First-principles data

α-cristobalite SiO2(101) with 4.9 single silanols per nm², band of the O-H stretch of weakly hydrogen-bonded OH bonded to Si (the higher in wavenumber of 2 such; 2 modes per cell) at the reacting site before the step O-H* + Ir(EtCp)(cod) → O-Ir(cod)* + EtCpH (cod = 1,5-cyclooctadiene), 1.6 nm² cell by r2SCAN+rVV10 (remark: such values missed their lab check in r2SCAN+rVV10; rough for a hydrogen-bonded group) => anharmonicity-corrected wavenumber (Morse model) 3582 cm-1
Ga-Zn-O in the amorphous phase (Ga:Zn at. ratio 1:2), O atom (neighbours Ga at 1.87 Å (which has 4 O), Ga at 1.95 Å (4 O), Zn at 2.07 Å (4 O), Zn at 2.16 Å (4 O); 2.89 Å from the defect) at an O vacancy (charge +2; the missing O was bonded to 3 Zn; nearest metals Zn at 2.1 Å, Zn at 2.7 Å, Zn at 2.7 Å, Ga at 3.2 Å and Zn at 3.3 Å), broadening width 1 eV, energies corrected to reproduce the experimental peak in ZnO by r2SCAN with a full core hole (remark: not checked against measurements; a learned potential made the glass; includes a lasting rearrangement of the glass) => O K-edge absorption intensity at the top of peak 1 of 3 (as a cross section) 1.32 Mb, O K-edge absorption cross section at the 2nd of 3 peaks 0.64 Mb, maximum cross-section of the 3rd of 3 peaks in the O K-edge absorption spectrum 0.44 Mb
amorphous HfO2 with 6.7 OH per nm², then modified (OH replaced by Cl: 5.0 per nm²), recoil ejection of Cl from the surface, kick along the outward normal to the Cl atom, which has 3 Cl-Hf bonds to the surface and lies 2.01 Å below the highest atom, 1.19 nm² cell at 0 K by HSE06 on r2SCAN geometries (remark: not checked against measurements; a learned potential made the glass) => unrelaxed removal energy of neutral Cl (all atoms fixed) 5.50 eV
gaseous NbCl5(thf)⁺, doublet, cation of: pentachloro(tetrahydrofuran)niobium by ωB97X-D3(BJ) => net Hirshfeld charge on the Nb atom 0.75 e, Hirshfeld q_min(Cl) -0.05 e, most positive stockholder (Hirshfeld) charge of any Cl atom 0.02 e, Hirshfeld charge on the THF ligand 0.33 e, Hirshfeld spin density on Nb 0.00, least positive Hirshfeld spin population of any chlorine atom 0.00
Si, Te_Si–Te_Si center, charge-state-specific ground-state geometry by DD-r2SCAN => (+1/0) charge transition level above the VBM 0.99 eV, pressure coefficient of the (+1/0) transition level relative to the valence band maximum -13 meV/GPa, pressure coefficient of the depth of the (+1/0) charge transition level below the conduction band edge -4 meV/GPa
Co(tmeda)Cl2 adsorbed on Si-terminated CoSi2(111) precovered with 8.1 H per nm², 1.49 nm² cell, tmeda: tetramethylethylenediamine by RPBE//rev-vdW-DF2 (remark: the same calculation in rev-vdW-DF2 missed its lab check on clean surfaces; an adsorbed state may be short-lived; it may split as it lands; the layer has a lower arrangement that the search missed) => E_ads (negative if bound) -0.31 eV
Zn(C2H5)2* dissociation to Zn(C2H5)* + C2H5* on Mo(110) with 2.3 acac/nm² preadsorbed, 1.75 nm² cell, acac: acetylacetonate by harmonic transition-state theory on rev-vdW-DF2 (remark: this method missed its lab check on clean surfaces' barriers; the layer has a lower arrangement that the search missed; may be too fast, as any rise to the separated fragments isn't counted) => log10 γ (reaction probability per gas-phase collision with the surface, no blocking by the layer, 300 °C) 0.0
Pd2Al3 [P-3m1, trigonal], freestanding (10-10) thin film (t = 3 nm), 25 atomic planes, both outermost planes Al, [1-210] transport at 300 K by PBEsol + non-self-consistent spin-orbit coupling on rescaled r2SCAN geometries (remark: not checked against measurements) => width-normalized ballistic conductance at ΔEF = -0.2 eV 19.7 G₀/nm, width-normalized ballistic conductance at ΔEF = -0.1 eV 19.2 G₀/nm, width-normalized ballistic conductance at ΔEF = +0.1 eV 18.7 G₀/nm, width-normalized ballistic conductance at ΔEF = +0.2 eV 19.9 G₀/nm